At the DFT (LDA) level, zinc-blende BP shows a bulk modulus B0 of 169 GPa. When it is measured, the bulk modulus is 175 GPa (polycrystal, 298 K).